OH-terminated α-cristobalite SiO2(101), 4.9 single SiOH/nm², reaction O-SiMe2(OMe)* + O3 → O-SiMe(OMe)(OOOMe)* (oxidant's insertion; following O-H* + SiMe2(OMe)2 → O-SiMe2(OMe)* + MeOH; the grafted Si is bonded to one O of the surface), surface cell area 1.63 nm² by transition-state theory on r²SCAN+rVV10 (remark: not checked against measurements; a lower path may exist; one determinant describes ozone poorly) -> log rate (base 10, s⁻¹ per free site) with the gas at 1 Torr as the initial state, at 100 °C -7.5, log rate (base 10, s⁻¹ per free site) with the gas at 1 Torr as the initial state, at 200 °C -5.5, log rate (base 10, s⁻¹ per free site) with the gas at 1 Torr as the initial state, at 300 °C -4.1, log rate (base 10, s⁻¹ per free site) with the gas at 1 Torr as the initial state, at 400 °C -3.1, log10(k/s⁻¹) from the adsorbed state at 100 °C -1.1, log10(k/s⁻¹) from the adsorbed state at 200 °C 1.6